formula, symmetry, case, theory, remark, formation energy [eV]
Rb2NaRhBr6, P-3m1, "neutral Rb vacancy, 30-atom cell, from the pure elements", PBEsol, -, 4.1
Sr3AlO, Pm-3m, "neutral H interstitial, 40-atom cell, from the pure elements", mBEEF, doubtful: it includes the strain energy of another functional's geometry, -0.7
Hf₂ZrNbN₄, I4̄m2, "neutral N self-interstitial (Nᵢ), 32-atom supercell, elemental reference states", r2SCAN+SOC, doubtful: it includes the strain energy of another functional's geometry, 3.0
Pb₇SeTe₆, I4/mmm, "neutral Pb-site vacancy (VPb) (site 3 of 4), 28-atom supercell, elemental reference states", PBEsol, -, 1.8
ordered In₀.₃₇₅Al₀.₆₂₅P₀.₁₂₅As₀.₈₇₅, R3m, "neutral Al-on-In antisite defect (AlIn) (site 1 of 3), 48-atom supercell, elemental reference states", LDA, doubtful: it includes the strain energy of another functional's geometry, -0.7
ordered Ga₀.₁₂₅Al₀.₈₇₅P₀.₅As₀.₅, P1, "neutral As-on-P antisite defect (AsP) (site 3 of 4), 32-atom supercell, elemental reference states", MACE-MPA-0 (machine-learned potential), -, 0.3
In₃Al₂N₃As₂, Cm, "neutral Al-site vacancy (VAl) (3-fold site), 30-atom supercell, elemental reference states", r2SCAN+SOC, -, 4.8
IrAgBi₂O₈, P2/m, "neutral O-site vacancy (VO) (site 2 of 3), 24-atom supercell, elemental reference states", LDA, doubtful: it includes the strain energy of another functional's geometry, 2.2